Calculated properties

Q: What does PBEsol give for the (100) surface of Zr4IrGa [I422] (6.6 Å film)?
A: The surface formation energy is 2.06 J/m^2.

Q: What does LDA+SOC give for a CrAl<sub>12</sub>(001) slab [Im-3, cubic] (7.5 Å thin film) (remark: doubtful: it includes the strain energy of another functional's geometry)?
A: The surface formation energy is 1.34 J/m^2.

Task: estimate the r2SCAN+rVV10 result for W<sub>2</sub>TiMoTe<sub>8</sub> [P-6m2, hexagonal].
Answer: near-Fermi-level density of states (DOS, window half-width ≈ 0.4 eV) 0.231 states/eV per atom

Task: estimate the HSE06 result for a neutral S vacancy (V<sub>S</sub>) (site 2 of 5) in a sheet of WMo<sub>2</sub>S<sub>5</sub>Te (27-atom supercell) (remark: doubtful).
Answer: valence band maximum below the vacuum level 5.27 eV

Q: What does HSE06 give for a Sc<sub>4</sub>FeBi(010) slab [C2/c, monoclinic] (12.4 Å thin film) (remark: doubtful: it includes the strain energy of another functional's geometry)?
A: The surface formation energy is 0.60 J/m^2.

Q: What does r2SCAN give for the (100) surface of Zn3SSeTe [Imm2] (8.1 Å film)?
A: The valence band maximum below the vacuum level is 5.54 eV.

Q: What does r2SCAN give for the (11-20) surface of KCdSbCl6 [P312] (10.3 Å film)?
A: The electron affinity χ is 3.61 eV.

Q: What does MACE-MPA-0 (machine-learned potential) give for a K<sub>2</sub>PdS<sub>2</sub>(100) slab [Immm, orthorhombic] (10.8 Å thin film)?
A: The surface formation energy is 0.69 J/m^2.

Q: What does r2SCAN give for an eta-AuSn<sub>4</sub>(001) slab [Ccce, orthorhombic] (9.8 Å thin film)?
A: The ⟨d<sub>NN</sub>⟩ is 2.787 angstrom, the geometric slab thickness excluding atomic radii is 8.811 angstrom and the minimum distance between any two atoms is 2.744 angstrom.

Q: What does PBEsol give for chromium disilicide [Fddd, orthorhombic]?
A: The ΔE<sub>f</sub> is -0.43 eV per atom.
Experiment gives CrSi2 (P6222) a formation enthalpy of -23.1 kcal/mol (298 K).

Task: estimate the rVV10 result for an ultrathin sheet of TaWS<sub>2</sub>Se<sub>2</sub> [Cm, monoclinic] (layer count 2).
Answer: energy of cleavage 0.53 J/m^2

Task: estimate the PBEsol result for Cu substituting for Pt (Cu<sub>Pt</sub>) (site 3 of 5) in RuPt<sub>12</sub>Pd<sub>3</sub> [P4/mmm, tetragonal] (1/24 substitution).
Answer: substitutional energy -0.22 eV

Task: estimate the HSE06+D3 result for ordered Hf<sub>0.75</sub>Zr<sub>0.25</sub>S<sub>2</sub> [R-3m, rhombohedral].
Answer: theoretical E<sub>g</sub>^dir 1.803 eV

Q: What does PET-OMat-S (machine-learned potential) give for PbCd3Se2TeS [Fmm2] (remark: doubtful: the cell and its end members may not have kept one structure)?
A: The mixing energy relative to PbCd<sub>3</sub>Se<sub>2</sub>Te<sub>2</sub> and PbCd<sub>3</sub>Se<sub>2</sub>S<sub>2</sub> in the Pmm2 structure is -0.537 meV per atom.

Q: What does PBEsol+DMFT give for V2Pt2S3Se5 [P1]?
A: The maximum dynamically screened moment of a d shell in the paramagnetic state is 1.097 Bohr magnetons and the largest instantaneous d-shell magnetic moment is 1.968 Bohr magnetons.

Q: What does HSE06 give for a (010) film of MgIn3Sn2 (about 14 Å thick (on the ordered crystal's own axes), with Ga for the outermost Sn)?
A: The work function is 4.12 eV.

Q: What does PET-MAD-S 1.6 (machine-learned potential) give for La<sub>3</sub>YPo<sub>4</sub> [Pm-3m, cubic]?
A: The maximum zone-centre phonon frequency ω<sub>max</sub> of the modelled cell is 125.5 cm⁻¹.

Task: estimate the PBEsol result for the (010) surface of BaAgSbSe3 [P21/m] (12.7 Å film).
Answer: electron affinity χ 3.43 eV

Q: What does PBEsol give for In4AlPSb4 [I-4m2]?
A: The atomic volume is 31.6 Å^3/atom.

Task: estimate the r2SCAN result for Y<sub>2</sub>AuCuSi<sub>2</sub> [P-6m2, hexagonal].
Answer: near-Fermi-level density of states (DOS, window half-width ≈ 0.4 eV) 0.418 states/eV per atom

Task: estimate the r2SCAN result for ordered TaW<sub>0.5</sub>Mo<sub>0.5</sub>C<sub>2</sub> [P3m1, trigonal].
Answer: near-Fermi-level density of states (DOS, window half-width ≈ 0.4 eV) 0.465 states/eV per atom

Task: estimate the SOGGA11 result for the neutral P self-interstitial (P<sub>i</sub>) in ordered In<sub>0.125</sub>Ga<sub>0.625</sub>Al<sub>0.25</sub>P [Pm, monoclinic] (pure-element reservoirs, 32-atom supercell) (remark: doubtful: it includes the strain energy of another functional's geometry).
Answer: ΔE<sub>f</sub> 3.08 eV

Q: What does r2SCAN+D4+SOC give for the (110) surface of CuAsTe3 [Cmc21] (12.4 Å film)?
A: The electron affinity χ is 4.25 eV.

Task: estimate the HSE06 result for ordered Ba<sub>1.5</sub>Sr<sub>0.5</sub>PdAg<sub>3</sub>Ga<sub>4</sub> [Fmm2, orthorhombic] (remark: doubtful: the cells may differ in a second way, such as a distortion that only some of them made, so their differences needn't come from the stated change).
Answer: mixing energy relative to Ba<sub>2</sub>PdAg<sub>3</sub>Ga<sub>4</sub> and Sr<sub>2</sub>PdAg<sub>3</sub>Ga<sub>4</sub> in the P-4m2 structure -5.292 meV per atom